DFT results

compound	symmetry	system	method	remark	result
monoclinic HfO2	P21/c	C on O's site next to Lu on Hf's site, charge +2, spin 1/2, on the O site with 3 Hf at a mean 2.08 Å, about C1 symmetry, nucleus: Hf with 6 O at 2.03 to 2.28 Å and 1 C at 2.50 Å, 2.5 Å from the atom with the most spin	HSE	the isotropic part lacks core polarization	principal component of A(¹⁷⁷Hf) with the smallest absolute value 56.9 MHz; intermediate-magnitude principal value of the ¹⁷⁷Hf hyperfine tensor 57.0 MHz; ¹⁷⁷Hf A-tensor eigenvalue of largest magnitude 76.7 MHz
first transition state in the aqueous cleavage of the Si-N bond of Si(CH3)2(NH2)-NHSiH3 (a cluster model of SiCN) by HF with H3PO4	-	3 further explicit waters, etchant at 1 mol/L, its parts already together, associative path; at this point: Si-F forms and H transfer	B3LYP-D4/C-PCM	-	internuclear distance of the scissile Si–N bond to the leaving group 1.750 angstrom; magnitude of the imaginary frequency ν‡ 207 cm⁻¹; incipient Si–F bond length 2.394 angstrom; ∠(incoming group···central atom–leaving group) 78 deg
Ir (iridium)	No. 225	decohesion at a (111) layer of manganese atoms substituting for iridium, manganese sheet concentration 3.91/nm², equivalent to 1 in every 4 primitive planar cells, neutral supercell, split at an interlayer distance of 2.22 Å	PBEsol on rescaled r2SCAN geometries	the same calculation in r2SCAN missed its lab check	change in relaxed work of separation per Mn atom (bulk-to-surface segregation energy, negative if embrittling) 0.17 eV; change in relaxed work of separation ΔW_sep/W_sep,0 relative to the pure crystal 2.0 %
reaction Ru(chd)(CO)3* → Ru(cyclo[CH2CHCHCHCHCH])(CO)3* + H* on Ru(10-15)	-	chd: 1,3-cyclohexadiene	rev-vdW-DF2	the barrier may be far too high, as the path may not begin at the reactant's lowest pose; it probably has a faster way to split	E_ZPE(TS) − E_ZPE(IS) -0.19 eV